Simulation summary

We ran PET-MAD on MgF2 in P2/m (temperature: 800) and found that its difference between the highest and lowest coefficients of linear thermal expansion along the lattice axes over 300–800 K, from molecular dynamics with a universal machine-learning interatomic potential is 58.9 ppm/K.